With HSE, we obtain for interstitial Cu in monoclinic HfO2 (space group P21/c) (charge 0, spin 1/2, about C1 symmetry, nucleus: O with 1 Cu at 1.96 Å and 3 Hf at 2.11 to 2.16 Å, 1.96 Å from the atom with the most spin) (remark: this charge is never the stable one) a net p spin on the atom (in its PAW sphere) of 0.050 electrons.
With HSE, we obtain for the vacancy-B pair (V<sub>N</sub>–B<sub>Si</sub>) in beta-silicon nitride (charge +1, spin 1/2, on the N site with 3 Si at a mean 1.73 Å, about Cs symmetry, nucleus: N with 3 Si at 1.70 to 1.76 Å, 1.7 Å from the atom with the most spin, mean of 2 alike) (remark: this charge is never the stable one) a net p spin on the atom (in its PAW sphere) of 0.016 electrons.
With HSE, we obtain for a Fe dopant on a Zr site in monoclinic zirconium dioxide (charge +1, spin 5/2, about C1 symmetry, nucleus: O with 1 Fe at 1.87 Å and 2 Zr at 2.11 Å, 1.87 Å from the atom with the most spin) a net p spin on the atom (in its PAW sphere) of -0.018 electrons.
Calculations on N on O's site next to interstitial H in alpha-quartz SiO2 (space group P3221) (charge +1, spin 1/2, about C1 symmetry, nucleus: O with 2 Si at 1.59 to 1.63 Å, 2.64 Å from the atom with the most spin) with HSE yield a net p spin on the atom (in its PAW sphere) of 0.030 electrons.
With HSE, we obtain for an oxygen–aluminum divacancy (V<sub>O</sub>–V<sub>Al</sub>) in theta-aluminum oxide (charge +1, spin 1, on the Al site with 4 O at a mean 1.77 Å and the O site with 3 Al at a mean 1.83 Å, about C1 symmetry, nucleus: O with 3 Al at 1.79 to 1.93 Å, 3.07 Å from the atom with the most spin) a net p spin on the atom (in its PAW sphere) of 0.420 electrons.
With HSE, we obtain for the H-Fe pair (H<sub>i</sub>–Fe<sub>Ga</sub>) in gallium(III) nitride (charge 0, spin 2, about Cs symmetry, nucleus: N with 3 Ga at 1.92 to 1.94 Å and 1 Fe at 1.94 Å, 1.94 Å from the atom with the most spin) a net p spin on the atom (in its PAW sphere) of 0.052 electrons.